r2SCAN gives monoclinic LaPdCuSn$_2$ (No. 11) a V$_{zz}$(La) of 6.02 ×10²¹ V/m², a η of the EFG at La of 0.04, a modulus of the lanthanum nuclear quadrupole coupling e²Qq/h of 30.0 MHz, a highest ν$_{NQR}$(La) of 6.42 MHz, a V$_{zz}$(Pd) of -1.82 ×10²¹ V/m² and a η of the EFG at Pd of 0.28.

r2SCAN gives orthorhombic Sr$_2$IrIn (No. 38) a bulk elastic modulus of 37 GPa.

r2SCAN predicts that Sc5Cu2Al4 (Pbam) has an intraband plasma frequency of 2.69 eV, an RMS Fermi velocity of 2.91 ×10⁵ m/s, a ρ·λ of 23.8 ×10⁻¹⁶ Ω m², a ħω_p,min of 1.37 eV, a highest plasma frequency ω$_p$ in any direction of 3.67 eV and a resistivity–mean free path product along the best axis of 14.2 ×10⁻¹⁶ Ω m².

r²SCAN+rVV10 gives Li2CdI4 (I-4) a Cd 4d electron count per atom (filled states) of 10, an occupied Cd 4d band centre relative to the VBM of -7.55 eV, an I 5p electron count per atom (filled states) of 5.6 and an occupied I 5p band centre relative to the VBM of -1.20 eV.

r²SCAN+rVV10 predicts that Cs3UNp2Se6 (C2/m) has a Np 5f electron count per atom (filled states) of 4.2, an occupied Np 5f band centre relative to the VBM of -1.08 eV, a Se 4p electron count per atom (filled states) of 4.8 and an occupied Se 4p band centre relative to the VBM of -3.23 eV.

r2SCAN gives rhombohedral Sr$_2$Pt$_3$Cu (No. 166) an average Bader volume per Sr atom of 16.8 Å^3, an average Bader volume per Pt atom of 22.9 Å^3 and an average Bader volume per Cu atom of 14.5 Å^3.

r2SCAN gives Cu15Ga (P4/mmm) an average Bader volume per Cu atom of 11.6 Å^3 and an average Bader volume per Ga atom of 12.5 Å^3.

r2SCAN gives cubic WSi (No. 198) a g(E$_F$) of 0.52 per eV per atom.

r2SCAN predicts that the 193Ir Mössbauer spectrum of monoclinic Ti$_4$IrS$_8$ (No. 12) has an Ir isomer shift relative to Ir metal of -1.46 mm/s.

r2SCAN predicts that monoclinic In$_2$Rh$_3$O$_8$ (No. 12) has a bulk elastic modulus of 173 GPa.

r2SCAN predicts that V6IrSn (Pm-3) has a net magnetic moment μ of 0.00 μB/atom.

r2SCAN predicts that triclinic Hg$_2$CdO$_2$(SeO$_4$) (No. 2) has a computed lowest direct energy gap with spin–orbit effects of 1.64 eV.

r2SCAN predicts that trigonal Rb$_2$LiRhH$_6$ (No. 164) has an energy separation ΔE to the next valence band of 0.00 eV.

r2SCAN gives Au6Ga (R-3) a total DOS at the Fermi energy calculated with SOC of 0.30 per eV per atom.

r²SCAN+rVV10 gives monoclinic BaAg$_2$SiTe$_3$Se (No. 8) a nearest-neighbour bond length d(Si–Se) of 2.27 angstrom, a nearest-neighbour bond length d(Si–Te) of 2.51 angstrom, a nearest-neighbour bond length d(Ag–Se) of 2.77 angstrom and a nearest-neighbour bond length d(Ba–Se) of 3.43 angstrom.

r2SCAN predicts that orthorhombic MnNiAu (No. 44) has an average Bader volume per Mn atom of 10.8 Å^3, an average Bader volume per Ni atom of 12.5 Å^3 and an average Bader volume per Au atom of 19.2 Å^3.